{"compound": "NiFeOS", "space_group": "R3m", "method": "PBEsol", "remark": "doubtful", "density of states within about 0.2 eV of the Fermi energy [states/eV per atom]": 0.540, "average Fermi velocity [10⁵ m/s]": 1.703, "degree of spin polarisation around E_F [%]": -37.59, "largest single-site spin moment (m_max) [Bohr magnetons]": 2.891}
{"compound": "NbRu", "space_group": "P4/mmm", "method": "revPBE+SOC", "density of states within about 0.2 eV of the Fermi energy [states/eV per atom]": 1.220, "average Fermi velocity [10⁵ m/s]": 4.424}
{"compound": "In2Te3", "system": "2D form", "method": "PBE", "remark": "doubtful", "density of states within about 0.2 eV of the Fermi energy [states/eV per atom]": 0.385}
{"compound": "orthorhombic HfSi", "space_group": "Cmmm, #65", "method": "WC", "density of states within about 0.2 eV of the Fermi energy [states/eV per atom]": 0.428, "average Fermi velocity [10⁵ m/s]": 5.150}
{"compound": "rhombohedral C4HfMoTa2", "space_group": "R3m, #160", "method": "PBEsol", "density of states within about 0.2 eV of the Fermi energy [states/eV per atom]": 0.313}
{"compound": "Pt2GeSi", "space_group": "P21/m", "method": "optB88-vdW", "density of states within about 0.2 eV of the Fermi energy [states/eV per atom]": 0.266}
{"compound": "Hf5Al2C3", "space_group": "R-3m", "system": "-3.6% uniaxial strain along [11-20], other dimensions held", "method": "PBE", "remark": "doubtful", "density of states within about 0.2 eV of the Fermi energy [states/eV per atom]": 0.256}
{"compound": "HfNbO4", "space_group": "P-4m2", "system": "+2.4% uniaxial strain along [001]", "method": "PBEsol", "density of states within about 0.2 eV of the Fermi energy [states/eV per atom]": 0.649, "strain energy per atom [meV per atom]": 4.936, "stress along the uniaxial loading direction (positive for tension) [GPa]": 6.495}
{"compound": "HfSe4Ta", "system": "2D form, +1% biaxial strain in its plane", "method": "WC", "density of states within about 0.2 eV of the Fermi energy [states/eV per atom]": 0.385}
{"compound": "rhombohedral CNZr3", "space_group": "R3c, #161", "method": "LDA", "density of states within about 0.2 eV of the Fermi energy [states/eV per atom]": 0.751, "G_VRH [GPa]": 102.4, "E_VRH [GPa]": 263.7, "c11 [GPa]": 338.4, "c12 [GPa]": 157.6, "c13 [GPa]": 126.9}
{"compound": "tetragonal BaO3Ta", "space_group": "P4/mmm, #123", "system": "at 4 GPa", "method": "r2SCAN", "density of states within about 0.2 eV of the Fermi energy [states/eV per atom]": 0.235}
{"compound": "orthorhombic AuSb2Sn2", "space_group": "C222, #21", "system": "-2.25% uniaxial strain along [100]", "method": "LDA", "density of states within about 0.2 eV of the Fermi energy [states/eV per atom]": 0.477}